| formula | case | theory | remark | net Ni GPC at 300 °C [atoms/nm²] | net Si GPC at 300 °C [atoms/nm²] | net Ni GPC at 400 °C [atoms/nm²] | net Si GPC at 400 °C [atoms/nm²] |
|---|---|---|---|---|---|---|---|
| thermal ALD of NiSi on Ni/Si-terminated NiSi(010) (axes b < a < c) from Ni(CH2CHCH2)2, then SiH2I2 | doses: 10 Pa for 2 s then 100 Pa for 10 s, with 5 s purges | a mean-field microkinetic model on optB88-vdW//rev-vdW-DF2 (worse than guessing on published processes) | this model missed its lab check; growth from the precursor alone may be false; the precursor already loosens a ligand as it lands; the model has no sink for the precursor's carbon, so any that stays limits growth; some by-products' volatility is assumed; saturation is unsure, as dense layers rebuild the surface; unlimited, CVD-like growth from an endless supply of gas, off the film's composition, with solid C favoured | 96 | 6.6 | 5300 | 160 |